Computed values

The recoil ejection of F from the surface of aluminum (100) (clean starting surface, added fluorine coverage 9.4 nm⁻²) (one trajectory with 8.417 eV imparted along the outward normal to the topmost atom, F, held to the surface by 1 F-Al bond, 1.27 nm² surface cell at 0 K) was studied in r2SCAN molecular dynamics, where its F_restoring on F at t = 6.05 fs equals 4.47 eV/Å, its F_restoring on F at t = 13.16 fs equals 3.78 eV/Å, its F_restoring on F at t = 20.34 fs equals 2.96 eV/Å, its F_restoring on F at t = 31.04 fs equals 1.56 eV/Å and its F_restoring on F at t = 44.13 fs equals 0.65 eV/Å.
The recoil ejection of F from the surface of molybdenum (100) (clean starting surface, added fluorine coverage 5.1 nm⁻²) (outermost F atom with 2 F-Mo bonds to the surface, 6.045 eV recoil along the outward surface normal, 0.79 nm² cell, 0 K, single trajectory) was studied in r2SCAN molecular dynamics (remark: the fragment may still share charge with the slab where its flight was stopped), where its F_restoring on F at t = 7.06 fs equals 2.65 eV/Å, its F_restoring on F at t = 15.05 fs equals 2.43 eV/Å, its F_restoring on F at t = 22.84 fs equals 1.89 eV/Å, its F_restoring on F at t = 33.9 fs equals 1.07 eV/Å and its F_restoring on F at t = 46.8 fs equals 0.64 eV/Å.